Computed values

compound	system	functional	remark	zero-point correction to the reaction energy (from the separated reactants to the product) [eV]
(111) surface of silicon with one Br atop every top-layer Si atom	etch step (*Si)3SiBr + H(g) → Si-H-Si, with the radical bridging the two atoms whose bond has parted (H• breaking the Si-Si back bond), surface unit cell of 1.15 nm²	r2SCAN+rVV10	its electronic state is in doubt	0.18
bare silicon (001) wafer surface, 2×1 reconstructed	reaction Si3H8(g) → SiH(SiH3)2* + H* (dissociative adsorption; SiH(SiH3)2 goes to the Ge atom and H to the Si atom) at neighbouring atoms of two dimers in one row (bare Si and bare Ge), surface cell area 2.36 nm²	r2SCAN+rVV10	a state with two lone dangling bonds may have a lower, spin-polarized form	0.04